DFT results

With CCSD(T)//ωB97X-D3(BJ), we obtain for the gas-phase reaction H2O + cyclo[NHSiH2NHSiH2] → NH2SiH2NHSiH2OH (second reactant: a molecular model of a silazane ring of two Si; surface modeled: silicon nitride) (remark: not checked against measurements; a structure keeps a stray imaginary mode) an activation enthalpy at 298 K (from separated reactants, singlet path) of 55.6 kJ/mol.

Calculations on V_O in a-In-Ga-Zn-O (In:Ga:Zn = 10:1:1) (177-atom sample no. 1, Fermi level at the conduction band minimum, against ½O2) with DD-PBE0 (remark: a learned potential made the glass; not checked against measurements) yield a lowest formation energy plus long-range migration barrier (charge +2) of 3.42 eV.